Simulation summary

unsupported 8-cation-layer Hf₀.₅Zr₀.₅O₂ (112) slab cleaved from the tetragonal P42/nmc phase, indexed on a 3.6 × 3.6 × 5.2 Å cell, Hf and Zr in alternate planes, with 5 H2O taken up on each face per 37 Å² cell by PBEsol on r2SCAN+rVV10 geometries (remark: the same calculation in r2SCAN+rVV10 missed its lab check; it may have no barrier to the lower form; only metastable) => surface energy per unit area (mean of both faces, relative to the crystal and free H2O at 0 K) -0.87 J/m²
unsupported 10-cation-layer ZrO₂ (112) slab cleaved from the tetragonal P42/nmc phase, indexed on a 3.6 × 3.6 × 5.2 Å cell, bare by LDA on r2SCAN+rVV10 geometries (remark: not checked against measurements; it may have no barrier to the lower form; only metastable) => surface energy per unit area (mean of both faces) 1.83 J/m², relative energy ΔE referenced to monoclinic P21/c bulk 477.9 meV per cation, vacuum-level difference ΔE_vac between the two sides (absolute value) 0.00 eV
freestanding (100)-oriented film of TiO₂ in the α-PbO₂ structure (Pbcn, 6 cation layers thick), indexed on a 4.5 × 5.5 × 4.9 Å cell, with 3 H2O taken up on each face per 27 Å² cell by LDA on r2SCAN+rVV10 geometries (remark: the same calculation in r2SCAN+rVV10 missed its lab check) => surface energy per unit area (mean of both faces, relative to the crystal and free H2O at 0 K) -0.95 J/m², E_ads per H₂O on the clean slab (negative if exothermic) -1.376 eV
unsupported (110) thin film of fluorite-structured CeO₂ (Fm-3m) with 8 cation layers, with 2 HCl taken up on each face per 42 Å² cell by PBEsol on r2SCAN+rVV10 geometries (remark: not checked against measurements) => surface energy per unit area (mean of both faces, relative to the crystal and free HCl at 0 K) -0.01 J/m², energy relative to bulk cubic fluorite (Fm-3m) and free HCl at 0 K -5.0 meV per cation, E_ads per HCl on the clean slab (negative if exothermic) -1.520 eV
a free-standing (11-20) film of 12 cation layers cut from hexagonal (P-3m1) La2O3, indexed on a 3.9 × 3.9 × 6.1 Å cell, bare by LDA on r2SCAN+rVV10 geometries (remark: not checked against measurements) => surface energy per unit area (mean of both faces) 1.22 J/m², ΔE with bulk hexagonal (P-3m1) as reference 261.6 meV per cation, vacuum-level difference ΔE_vac between the two sides (absolute value) 0.00 eV
isolated slab of 4 cation layers cleaved from bulk rutile SnO₂ (P42/mnm) along the (110) plane, 2×1 cell, with 1 × (3 O replaced by 2 N) on each face per 43 Å² cell by one-shot HSE06 on r2SCAN+rVV10 orbitals and geometries (remark: not checked against measurements) => surface energy per unit area (mean of both faces, relative to the crystal and free NH3 and H2O at 0 K) 2.40 J/m², energy relative to the bulk rutile (P42/mnm) phase and free NH₃ and H₂O at 0 K 805.7 meV per cation, formation energy from the clean slab per 2 N substituted for 3 O (NH₃ consumed, H₂O released, negative if exothermic) 3.185 eV, ionisation potential shift relative to the clean slab (measured from the bulk valence band maximum, averaged over the two faces) -0.54 eV
substrate-free HfO₂ film 6 cation layers thick, cut parallel to the (100) plane of the non-polar Pbcn crystal, indexed on a 4.9 × 5.7 × 5.2 Å cell, with 1 × (O replaced by NH) on each face per 30 Å² cell by LDA on r2SCAN+rVV10 geometries (remark: not checked against measurements; it may have no barrier to the lower form; only metastable) => surface energy per unit area (mean of both faces, relative to the crystal and free NH3 and H2O at 0 K) 2.84 J/m², E_rel w.r.t. bulk monoclinic P21/c, NH₃(g) and H₂O(g) at 0 K 1062.1 meV per cation, E(products) − E(reactants) per O replaced by NH when the bare slab reacts with NH₃ and liberates H₂O 1.323 eV
3-cation-layer free-standing (0001) slab of hexagonal wurtzite GaN (P63mc), 2×2 cell, with 3 × (OH⁻ added on the positive face and H⁺ added on the negative face) per 35 Å² cell by LDA on r2SCAN+rVV10 geometries (remark: not checked against measurements) => surface energy per unit area (mean of both faces, relative to the crystal and free H2O at 0 K) 0.15 J/m², total energy referenced to the bulk P63mc wurtzite crystal and isolated H₂O molecules (T = 0 K) 56.0 meV per cation
isolated slab of 6 cation layers cleaved from bulk rutile GeO₂ (P42/mnm) along the (101) plane, 2×1 cell, with 5 HF taken up on each face per 46 Å² cell by PBEsol on r2SCAN+rVV10 geometries (remark: not checked against measurements) => surface energy per unit area (mean of both faces, relative to the crystal and free HF at 0 K) -0.93 J/m², total energy minus the energies of bulk rutile (P42/mnm) and isolated HF at 0 K -224.8 meV per cation, E_ads per HF on the clean slab (negative if exothermic) -1.469 eV
Co(202̄3) surface (space group P6₃/mmc), unreconstructed, terrace ending in a close pair of planes, vicinal to (10-11), lowest-energy edge termination in PBEsol, whose least coordinated atom is Co with 7 neighbours by LDA on rescaled PBEsol geometries (remark: not checked against measurements) => surface energy per unit area 3.24 J/m² [expt.: Co (phase not stated): mean surface energy = 2.282 J/m² (high temperature, printed temperature unit doubtful)]
Ni(111) surface (space group Fm3̄m), unreconstructed by PBEsol (remark: not checked against measurements) => surface energy per unit area 2.30 J/m² [expt.: Ni (Fm-3m): mean surface energy = 2.28 J/m² (crystal-vapor)]